| Formula | Space group | Functional | Remark | Highest optical phonon frequency at Γ [cm^-1] |
|---|---|---|---|---|
| AsTe2 | C2/m | DFT (LDA) | without LO-TO splitting | 195 |